Computed values

r²SCAN run on F_O in the TiN(111)/m-HfO2(001)/TiN(111) stack, 2.2 Å from the outermost atomic plane of the electrode at interface 1, coordinated by 2 Hf and 1 Ti, 6.3×10¹³ cm⁻² (remark: one site in one model) finished: number of electrons donated to the metal gate by the defect, Bader partitioning = 0.19, nearest-neighbour distance of the F atom (F–Hf) = 2.1 Å, fluorine Bader charge = -0.84 e